Computed values

MnSb<sub>4</sub>O<sub>12</sub> [No. 3] by r²SCAN+U -> bulk modulus B 102 GPa
thallium mercury tin selenide Tl<sub>2</sub>HgSnSe<sub>4</sub> [No. 121] by r²SCAN+rVV10 -> bulk modulus B 31 GPa